| formula | space group | observed | theory | ΔH$_f$ [eV per atom] |
|---|---|---|---|---|
| rock-salt NaF | Fm-3m | formation enthalpy = -573.6 kJ/mol (villiaumite, 298 K) | PBEsol | -2.70 |